DFT results

Task: estimate the r²SCAN result for Li₄Y₃SbF₁₆ in P-4, tetragonal.
Answer: theoretical density 4.15 g/cc and atomisation energy per atom 5.17 eV per atom

Task: estimate the r2SCAN+rVV10 result for SrAg2F4 in I4/mmm.
Answer: theoretical density 6.29 g/cc and atomisation energy per atom 4.16 eV per atom

Q: What does r²SCAN give for TaSiO₄ in P1, triclinic?
A: The theoretical density is 5.45 g/cc and the formation energy ΔEcp relative to the most competing phases is 61 meV/atom.

Q: What does r²SCAN give for Zn₅Fe₅GaGeS₁₆ in P1, triclinic?
A: The theoretical density is 3.50 g/cc and the atomisation energy per atom is 3.59 eV per atom.

Task: estimate the r2SCAN+rVV10 result for InTe₂ in Pmma, orthorhombic.
Answer: theoretical density 5.77 g/cc, formation energy ΔEcp relative to the most competing phases 21 meV/atom and atomisation energy per atom 2.89 eV per atom

When Mn7SiO12 (I41/acd) is measured, the density is 4.8 g/cm³ (braunite).
Q: What does r2SCAN+U give for Mn₇SiO₁₂ in I4₁/acd, tetragonal?
A: The theoretical density is 4.77 g/cc and the formation energy ΔEcp relative to the most competing phases is -27 meV/atom.

Task: estimate the r2SCAN+rVV10 result for Y₂VTe₅ in C2/m, monoclinic.
Answer: theoretical density 6.35 g/cc, formation energy ΔEcp relative to the most competing phases 41 meV/atom and atomisation energy per atom 4.48 eV per atom

Q: What does r2SCAN+rVV10 give for AuInZrO₅ in P42₁2, tetragonal (NM calculation)?
A: The theoretical density is 8.77 g/cc and the atomisation energy per atom is 5.33 eV per atom.

Q: What does r²SCAN give for Fe3Co2Al8 in I-43m?
A: The theoretical density is 4.95 g/cc, the formation energy ΔEcp relative to the most competing phases is 110 meV/atom, the atomisation energy per atom is 4.24 eV per atom and the total density of states (TDOS) at EF is 0.46 per eV per atom.

Q: What does r²SCAN give for Fe₃AlO₆ in R3, rhombohedral?
A: The theoretical density is 5.01 g/cc, the formation energy ΔEcp relative to the most competing phases is 37 meV/atom and the atomisation energy per atom is 5.52 eV per atom.

Task: estimate the r²SCAN result for ordered Sn₀.₇Ge₀.₃ in P-3, trigonal.
Answer: theoretical density 5.53 g/cc, formation energy ΔEcp relative to the most competing phases 57 meV/atom, atomisation energy per atom 3.39 eV per atom and total density of states (TDOS) at EF 0.15 per eV per atom

Q: What does r2SCAN+rVV10 give for NbNi₂P₂ in P-3m1, trigonal?
A: The theoretical density is 6.76 g/cc, the atomisation energy per atom is 5.50 eV per atom and the total density of states (TDOS) at EF is 0.602 per eV per atom.

Task: estimate the r²SCAN result for TaFe₂Rh in P4/nmm, tetragonal.
Answer: theoretical density 12.03 g/cc, formation energy ΔEcp relative to the most competing phases 27 meV/atom, atomisation energy per atom 5.92 eV per atom and total density of states (TDOS) at EF 0.52 per eV per atom

Q: What does r2SCAN+rVV10 give for ZrWMoO₇ in P-1, triclinic?
A: The theoretical density is 6.76 g/cc, the formation energy ΔEcp relative to the most competing phases is 36 meV/atom and the atomisation energy per atom is 6.72 eV per atom.

In experiments on NiFe2O4 (spinel, Fd-3m), the density is 5.37 g/cm³ (X-ray density).
Q: What does r2SCAN+U give for diiron nickel tetraoxide in C2/m, monoclinic?
A: The theoretical density is 5.29 g/cc and the formation energy ΔEcp relative to the most competing phases is 19 meV/atom.

Task: estimate the r2SCAN+rVV10 result for Bi₂Cu₂O₅ in P4₂/m, tetragonal.
Answer: theoretical density 8.67 g/cc, formation energy ΔEcp relative to the most competing phases 83 meV/atom and atomisation energy per atom 4.11 eV per atom